Calculated properties

crystal  symmetry  method  states at the Fermi level [per eV per atom]
SrAgAu2Ge  Imm2  r²SCAN  0.40